With DFT-r2SCAN, we obtain for NdZnAsO in P4/nmm (at 600 K) a frequency below which phonons contribute 50% of κ_L in 100 nm grains of 76 cm-1 and a frequency below which phonons contribute 90% of κ_L in 100 nm grains of 404 cm-1. Calculations on Zn2ZrF8 in No. 12 (at 300 K) with DFT-r2SCAN yield a lattice thermal conductivity of 2.3 W/m-K, an isotopically pure lattice thermal conductivity of 2.4 W/m-K, a polycrystalline lattice thermal conductivity (100 nm grain size) of 2.0 W/m-K, a lattice thermal diffusivity α_L of 0.84 mm²/s, a C_V per unit volume of 2.80 MJ/(m³ K) and an anharmonic phonon linewidth as a percentage of phonon frequency (weighted by heat capacity) of 7.0. Calculations on Na3Sr2TaO6 in No. 12 (at 300 K) with DFT-r2SCAN yield a median phonon MFP for thermal transport of 48 nm, a median group velocity of heat-carrying phonons of 3.2 km/s and a thermal-conductivity-weighted median phonon lifetime of 15 ps. Calculations on cubic perovskite RbMgF3 with DFT-r2SCAN yield a cell volume per atom of 13.4 A^3/atom.